| Crystal | Symmetry | Theory | Result |
|---|---|---|---|
| Sc5Ir6In | Immm | DFT-r2SCAN | elastic modulus c44 98.2 GPa; elastic modulus c55 73.0 GPa; elastic modulus c66 98.1 GPa |
| KGdP4O12 | C2/c | DFT-r2SCAN | elastic modulus c46 7.9 GPa |
| Ba2RhPtIn4 | Amm2 | DFT-r2SCAN | elastic modulus c44 23.9 GPa; elastic modulus c55 26.0 GPa; elastic modulus c66 46.0 GPa |
| LaRh2GeP | P4/nmm | DFT-r2SCAN | elastic modulus c11 218 GPa; elastic modulus c12 105 GPa; elastic modulus c13 134 GPa; elastic modulus c33 219 GPa; elastic modulus c44 80.8 GPa; elastic modulus c66 47.8 GPa |
| Sr2Pd5Au12 | R-3m | DFT-r2SCAN | elastic modulus c11 169 GPa; elastic modulus c12 102 GPa; elastic modulus c13 91.7 GPa; elastic modulus c33 202 GPa; elastic modulus c44 25.5 GPa; elastic modulus c14 2.6 GPa |
| ZrNbIr6 | P4/mmm | DFT-r2SCAN | elastic modulus c11 595 GPa; elastic modulus c12 121 GPa; elastic modulus c13 220 GPa; elastic modulus c33 509 GPa; elastic modulus c44 244 GPa; elastic modulus c66 143 GPa |
| Co2AlGe | P4/mmm | DFT-r2SCAN | elastic modulus c11 333 GPa; elastic modulus c12 108 GPa; elastic modulus c13 144 GPa; elastic modulus c33 294 GPa; elastic modulus c44 112 GPa; elastic modulus c66 79.0 GPa |
| ordered Ga0.25Al0.75N | Pm | DFT-r2SCAN | elastic modulus c44 129 GPa; elastic modulus c55 114 GPa; elastic modulus c66 114 GPa; elastic modulus c15 0.0 GPa; elastic modulus c25 -1.2 GPa; elastic modulus c35 0.7 GPa |
| Sr4AlSn3 | Pmm2 | DFT-r2SCAN | elastic modulus c11 75.0 GPa; elastic modulus c12 19.3 GPa; elastic modulus c13 18.5 GPa; elastic modulus c22 66.2 GPa; elastic modulus c23 17.8 GPa; elastic modulus c33 68.5 GPa |
| ordered Zn2Ga2.5Al0.5 | P-1 | DFT-r2SCAN | elastic modulus c45 -10.1 GPa; elastic modulus c46 8.3 GPa; elastic modulus c56 -7.2 GPa |
| Ag4Zn2Sn | I4/mmm | DFT-r2SCAN | elastic modulus c11 100 GPa; elastic modulus c12 90.4 GPa; elastic modulus c13 64.8 GPa; elastic modulus c33 141 GPa; elastic modulus c44 9.0 GPa; elastic modulus c66 15.4 GPa |
| NbIrZn2 | F-43m | DFT-r2SCAN | elastic modulus c11 202 GPa; elastic modulus c12 194 GPa; elastic modulus c44 96.3 GPa |